[RPA@r2SCAN] ordered MoGe0.5Si1.5 [#38]: formation energy = -0.34 eV per atom
[TM] FeNi4 [I4/m]: formation energy = -0.04 eV per atom
[DFT (r2SCAN)] Co3NiCu2In2 [Fmmm]: formation energy = 0.14 eV per atom
[TM] MgBeGe2As4 [#82] (remark: doubtful: it includes the strain energy of another functional's geometry): formation energy = -0.16 eV per atom